Simulation summary

Task: estimate the r2SCAN result for SnCr4Se8 (R-3m).
Answer: largest local spin moment inside an integration sphere 3.10 μB